Computed values

formula & space group & method & ΔE$_{f}$ [eV per atom] \\
\hline
CuAgAl2 & P4/mmm & r2SCAN & -0.07 \\